Computed values

bare Mo(110), surface Mo atom (bonded to H and 10 Mo, and to O of the adsorbate; 0.1 Å above the adsorbate-free surface's top heavy atom) beside reacted H2O (split into OH (on Mo) and H (on Mo)), coverage 0.89 per nm²
functional: RPBE ΔSCF on r2SCAN+rVV10 geometries
remark: other products may be lower
Mo 3d5/2 core-level binding energy relative to EF (calibrated against one experimental peak): 227.89 eV
molybdenum 3d5/2 core-electron binding energy shift (ΔCEBE) from the same level in the substrate: -0.01 eV